* a Si vacancy near the interface of pseudomorphic Si0.5Ge0.5 on Si(001), 4.8 Å into the Si from interface 1, at a site bonded to 4 Si: TASK (remark: one site in one model; shallow levels aren't counted) equilibrium trap charge state with the Fermi level at Ev of Si0.5Ge0.5 0.00 e, thermodynamically stable charge state at EF = E_CBM in Si0.5Ge0.5 -2 e
* H_i near the SiO2/Si-strained Si0.5Ge0.5(001) interface, 1.1 Å into the amorphous SiO2 from interface 2, bonded to 2 Si at charge +1, bonded to 1 Si at charge -1: TASK (remark: one site in one model; shallow levels aren't counted; its rebonding leaves an atom further out short of a bond; its depth differs with its charge) equilibrium trap charge state with the Fermi level at Ev of Si0.5Ge0.5 0.00 e, thermodynamically stable charge state at EF = E_CBM in Si0.5Ge0.5 -1 e